Calculated properties

Within BEEF-vdW, intermetallic Ta4CoNiAl6 (P2/m, no. 10) is found to have a density of states within about 0.4 eV of the Fermi level of 0.710 states/eV per atom and an energy of mixing from Ta2NiAl3 and Ta2CoAl3 in the R-3m structure of 1.457 meV/atom.